Calculated properties

According to r2SCAN, CaMgIrSn in Cmc21 has a main component V$_{zz}$ of the EFG tensor at Ca of -3.73 ×10²¹ V/m², an asymmetry parameter η of the Ca EFG tensor of 0.92, a Ca quadrupolar coupling magnitude of 3.68 MHz, a highest ν$_{NQR}$(Ca) of 0.716 MHz, a main component V$_{zz}$ of the EFG tensor at Mg of 1.62 ×10²¹ V/m² and an asymmetry parameter η of the Mg EFG tensor of 0.05.
At the r2SCAN level, CoPdRhS$_4$ in Imma shows a main component V$_{zz}$ of the EFG tensor at Co of -3.24 ×10²¹ V/m², an asymmetry parameter η of the Co EFG tensor of 0.62, a Co quadrupolar coupling magnitude of 32.9 MHz, a highest ν$_{NQR}$(Co) of 6.76 MHz, a main component V$_{zz}$ of the EFG tensor at Rh of -1.78 ×10²¹ V/m² and an asymmetry parameter η of the Rh EFG tensor of 0.24.
According to r2SCAN, MgCu$_3$P$_2$ in C2/m has a main component V$_{zz}$ of the EFG tensor at Mg of 0.60 ×10²¹ V/m², an asymmetry parameter η of the Mg EFG tensor of 0.11, a Mg quadrupolar coupling magnitude of 2.90 MHz and a highest ν$_{NQR}$(Mg) of 0.868 MHz.
At the r²SCAN+rVV10 level, RbAg$_2$VCl$_8$ in P-1 shows a main component V$_{zz}$ of the EFG tensor at V of 5.33 ×10²¹ V/m², an asymmetry parameter η of the V EFG tensor of 0.54, a V quadrupolar coupling magnitude of 6.71 MHz and a highest ν$_{NQR}$(V) of 1.39 MHz.